DFT results

## V4Pd5Pt3 (space group C2), +1.5% biaxial strain parallel to (001)
PET-OMat-S (machine-learned potential) results
volume: 14.7 Å^3/atom

## ordered Mg0.4Zn0.6S (space group I-4m2), using the Mg2Cd3S5 cell parameters
MS1 results
average electron effective mass: 0.22 m0

## Cu3AuS2 (space group R32)
evGW0@PBEsol results
remark: doubtful: the step to a band edge, which was taken from another method's bands, may not hold here
computed electronic band gap: 1.53 eV

## Ge2N2O (space group Cmc21), uniaxial [010] strain of +2%, laterally clamped
DFT-PBEsol results
average electron effective mass: 0.31 m0

## ordered Hg0.5Zn0.5S0.5Se0.5 (space group R3m)
Stillinger-Weber (force field) results
VRH shear modulus G: 25.46 GPa
polycrystalline Young's modulus (Hill): 67.94 GPa
elastic modulus C11: 100.4 GPa
elastic modulus C12: 51.11 GPa
elastic modulus C13: 49.22 GPa
elastic modulus C33: 116.7 GPa

## C6H8N2O2 (space group P21/c)
optB88-vdW results
computed direct band gap: 2.379 eV

## ordered BaAl1.5In0.5O4 (space group P3), using the Ba2Al3GaO8 cell parameters
DFT-HSE06 results
computed electronic band gap: 4.66 eV

## C18H4F4N4S4 (space group P-1)
HSE06+D3 results
remark: doubtful
average electron effective mass: 2.67 m0